DFT results

- Ru (0001), bare, reaction Ru(EtCp)2 → C14H17Ru* + H* (by C-H scission; Ru(EtCp)2 = bis(ethylcyclopentadienyl)ruthenium) at a full inhibitor layer of 2,2,6,6-tetramethyl-3,5-heptanedione (enol) (bound by Hthd → C11H19O2* + ½ H2; 1.9 per nm²), 1.57 nm² cell: r2SCAN+rVV10 (remark: an unconfirmed saddle) d(C–H) of the reacting pair at the TS 1.73 Å, d(H–Ru) of the reacting pair at the TS 2.04 Å, d(C–Ru) of the reacting pair at the TS 2.34 Å
- W (110), bare, reaction HfCpCl3 → C5H4Cl3Hf* + H* (by C-H scission; HfCpCl3 = trichloro(cyclopentadienyl)hafnium) at a full inhibitor layer of acetylacetone (enol) (bound by Hacac → C5H7O2* + ½ H2; 2.7 per nm²), 1.48 nm² cell: r2SCAN+rVV10 d(C–H) of the reacting pair at the TS 1.52 Å, d(H–W) of the reacting pair at the TS 1.83 Å, d(C–W) of the reacting pair at the TS 2.39 Å
- Mo (110), bare, reaction Mo(PhEt)2 → C16H19Mo* + H* (by C-H scission; Mo(PhEt)2 = bis(ethylbenzene)molybdenum) at a full inhibitor layer of ethanol (bound by EtOH → C2H5O* + ½ H2; 5.9 per nm²), 1.54 nm² cell: r2SCAN+rVV10 (remark: an unconfirmed saddle) d(C–H) of the reacting pair at the TS 1.46 Å, d(H–Mo) of the reacting pair at the TS 2.05 Å, d(C–Mo) of the reacting pair at the TS 2.49 Å
- bare Cu(111), reaction Hf(OtBu)4 → C16H35HfO4* + H* (by C-H scission; Hf(OtBu)4 = tetrakis(tert-butoxo)hafnium) at a full inhibitor layer of 3-hexyne (bound by hexyne → C6H9* + ½ H2; 2.7 per nm²), 1.48 nm² cell: r2SCAN+rVV10 (remark: the inhibitors move aside, over an unknown barrier) d(C–H) of the reacting pair at the TS 1.89 Å, d(H–Cu) of the reacting pair at the TS 1.85 Å, d(C–Cu) of the reacting pair at the TS 2.20 Å
- bare Co(0001), reaction CoCp2 → C10H9Co* + H* (by C-H scission; CoCp2 = bis(cyclopentadienyl)cobalt) at a full inhibitor layer of bis(dimethylamino)dimethylsilane (bound by SiMe2(NMe2)2 → SiC6H17N2* + ½ H2; 0.7 per nm²), 1.47 nm² cell: r2SCAN+rVV10 (remark: its electronic state is in doubt) d(C–H) of the reacting pair at the TS 1.45 Å, d(H–Co) of the reacting pair at the TS 1.54 Å, d(C–Co) of the reacting pair at the TS 1.93 Å